Computed values

r2SCAN meta-GGA run on C36 ZrFe2 (10-11) in P6_3/mmc finished: specific surface energy = 2.40 J m⁻²
r²SCAN+rVV10 run on A15 Nb3Rh (100) finished: specific surface energy = 2.96 J m⁻²
r2SCAN meta-GGA run on monoclinic RaNb2O6 (111) in P2_1/c finished: specific surface energy = 0.91 J m⁻²
r2SCAN meta-GGA run on Zr2NbSi2 in P4/mbm, (221) surface finished: specific surface energy = 2.29 J m⁻²